Computed values

An O atom (neighbours Ga at 1.89 Å (which has 4 O), Ga at 1.97 Å (4 O), In at 2.16 Å (4 O); 2.27 Å from the defect) at an O vacancy (charge +2; the missing O was bonded to 2 In and 1 Ga; nearest metals Ga at 2.1 Å, In at 2.4 Å, In at 2.8 Å, Ga at 3.5 Å and In at 3.8 Å) in non-crystalline InGaZnO₄ formed by cooling at 270 kelvin per picosecond was studied in r²SCAN with half a core hole (remark: such values missed their lab check; a learned potential made the glass; includes a lasting rearrangement of the glass), where its shift of the onset of the O K-edge absorption (relative to the same atom without the defect) equals -0.09 eV and its shift of the centroid of the O K-edge absorption (relative to the same atom without the defect) equals 0.08 eV. Within r²SCAN with half a core hole, an O atom (neighbours Zn at 2.06 Å (which has 3 O), In at 2.12 Å (5 O), In at 2.17 Å (5 O), In at 2.33 Å (6 O); 2.72 Å from the defect) at an O vacancy (charge 0; the missing O was bonded to 1 In and 3 Zn; nearest metals Zn at 1.6 Å, Zn at 1.8 Å, Zn at 1.8 Å, In at 2.6 Å and Zn at 3.1 Å) in amorphous In-Zn-O with In:Zn = 1:3 (remark: such values missed their lab check; a learned potential made the glass) is found to have a shift of the onset of the O K-edge absorption (relative to the same atom without the defect) of -0.41 eV and a shift of the centroid of the O K-edge absorption (relative to the same atom without the defect) of -0.12 eV.